Ti4GaSn (P-6m2), 1 + 1 superlattice; MACE-MPA-0 (machine-learned potential); incompressibility 135 GPa
Cd2HgSe2Te2Zn (Pc), (2,2) superlattice; PET-MAD-S 1.6 (machine-learned potential); formation energy per atom -0.57 eV/atom